Simulation summary

* Si6GeC3Sn2 [P1]: GGA-PBE DOS within ~0.4 eV of E<sub>F</sub> 0.159 states/eV per atom
* CrMo<sub>3</sub>N<sub>4</sub> (10-10) surface [P-3m1], 9.7 Å slab: r²SCAN (remark: doubtful) calculated band-gap energy 0.00 eV